First-principles data

[DFT-PBEsol] FePdMg2N (P4/mmm): density = 5.754 g/cm³, mean distance to the nearest neighbour = 2.116 Å, lattice constant a = 4.304 Å, lattice constant c = 3.503 Å, mean distance from the Mg site to its 2 nearest neighbours = 2.152 Å